A Cd_{Al} center in cubic In₃AlAs₄ [P4̄3m] (an ordered alloy) was studied in hybrid DFT (HSE06), where its nearest-neighbour Cd–As distance, charge state -1 equals 2.62 angstrom and its displacement of Cd from the lattice site in charge state -1 equals 0.01 angstrom.